First-principles data

Task: estimate the ωB97M-V/SMD//B3LYP-D4 with 12 explicit outer waters result for aqueous [Ir(OH)3(H2O)3] (octahedral, singlet).
Answer: avg. total IAO charge on outer H₂O -0.13 e

Task: estimate the ωB97M-V/SMD//B3LYP-D4 with 12 explicit outer waters result for [NbO2(OH)3]²⁻(aq) (trigonal-bipyramidal geometry, singlet state).
Answer: avg. total IAO charge on outer H₂O -0.69 e

Task: estimate the ωB97M-V/SMD//B3LYP-D4 with 12 explicit outer waters result for aqueous [Zn(OH)3(H2O)]⁻ (tetrahedral, singlet).
Answer: avg. total IAO charge on outer H₂O -0.45 e

Task: estimate the ωB97M-V/SMD//B3LYP-D4 with 12 explicit outer waters result for aqueous [PO(OH)3] (tetrahedral, singlet).
Answer: avg. total IAO charge on outer H₂O 0.21 e

Q: What does ωB97M-V/SMD//B3LYP-D4 with 12 explicit outer waters give for [B(OH)4]- (solvent: water) (tetrahedral, spin multiplicity 1)?
A: The avg. total IAO charge on outer H₂O is -0.36 e.

Task: estimate the ωB97M-V/SMD//B3LYP-D4 with 12 explicit outer waters result for aqueous CO3²⁻ (singlet; ligand, in any protonation state: carbonate).
Answer: avg. total IAO charge on outer H₂O -0.66 e

Task: estimate the ωB97M-V/SMD//B3LYP-D4 with 12 explicit outer waters result for aqueous [In(H2O)6]³⁺ (octahedral, singlet).
Answer: avg. total IAO charge on outer H₂O 0.95 e

Q: What does ωB97M-V/SMD//B3LYP-D4 with 12 explicit outer waters give for the solute C10H8N2 in liquid H2O (singlet; ligand, in any protonation state: 2,2′-bipyridine)?
A: The avg. total IAO charge on outer H₂O is -0.20 e.

Task: estimate the ωB97M-V/SMD//B3LYP-D4 with 12 explicit outer waters result for the [Mn(OH)3(H2O)3] species in an aqueous medium (oct., mult. = 5).
Answer: avg. total IAO charge on outer H₂O -0.01 e

Q: What does ωB97M-V/SMD//B3LYP-D4 with 12 explicit outer waters give for C3H5NO2S²⁻ dissolved in water (singlet; ligand, in any protonation state: L-cysteinate)?
A: The avg. total IAO charge on outer H₂O is -0.77 e.